- In2GaAs3 (R3), Al substituting for Ga (site 1 of 2), 1 in 4: r²SCAN lattice parameter along the a axis 7.279 Å, lattice parameter c 20.77 Å, average nearest-neighbor distance at the 4-coordinate dopant site 2.491 Å, ΔV_atom/V_atom -0.032 %